DFT results

GGA-PBEsol run on V9Ir [C2/m], (100) facet, 12.0 Å film finished: density of electronic states g(E) within roughly 0.2 eV on either side of the Fermi level = 1.325 states/eV per atom
PET-OMAD-S (machine-learned potential) run on ordered Hf0.5Zr0.5V2 [F-43m], W substitutional on Hf, 1 in 4 finished: substitution energy E_sub = -0.08 eV